DFT results

| Formula | System | Theory | Remark | Energy relative to AbbA BaC stacking [meV per unit cell] | Interlayer spacing between the facing atomic planes [Å] |
|---|---|---|---|---|---|
| AbbA AcB-stacked antiparallel heterobilayer of ZrSe2 on GaSe | anion positions in capital letters, lowest plane first, strained to remove the lattice mismatch | optB86b-vdW | not checked against measurements; sensitive to the choice of valence shells | 62.16 | 3.700 |